Simulation summary

Formula; Space group; Case; Method; E_form [eV/atom]
Pb5Zr2Ti3O15; #25; -; DFT-r2SCAN; -2.6
Li2CdSiSe4; #82; -; r²SCAN+rVV10; -0.9
CaBi2O5; #61; -; DFT-r2SCAN; -1.7
CaFeP; P4/nmm; -; DFT-r2SCAN; -0.8
Rb3Hg2Cl7; #139; -; DFT-r2SCAN; -1.5
Ce3Th4O14; #12; -; DFT-HSE06; -3.8
BaPd5Si2; #71; -; DFT-r2SCAN; -0.7
Pu; I4/mmm; -; DFT-r2SCAN; 0.0
LiEu2Mg; P4/mmm; -; r²SCAN+rVV10; 0.0
ZnSc8In4O18; #143; spin-restricted; DFT-r2SCAN; -2.9
BiPt2O4; #88; -; DFT-r2SCAN; -0.9
orthorhombic perovskite LaInO3; -; -; DFT-PBEsol; -2.6
Ir6Al19; #12; -; DFT-r2SCAN; -0.7
SrZnAl; #12; -; DFT-r2SCAN; -0.3
SrIr4Bi12; #204; -; r²SCAN+rVV10; -0.2
Ba8Ca7HgMo8F56; #1; -; r²SCAN+U; -3.5
Sr4MoO6; #167; -; DFT-r2SCAN; -2.8
V3GaC2; #194; -; DFT-r2SCAN; -0.6
NaFe3O5; Cmcm; -; r²SCAN+U; -1.7
CaZr3O; Cmcm; -; DFT-r2SCAN; -1.0
Ti3Se3S; #176; -; DFT-r2SCAN; -1.5
Os4Ir28Be16Ga16C; #107; spin-restricted; DFT-r2SCAN; -0.4
AuI3; P21/c; -; r²SCAN+rVV10; 0.0
α-Sr2VO4; I4/mmm; -; DFT-r2SCAN; -3.0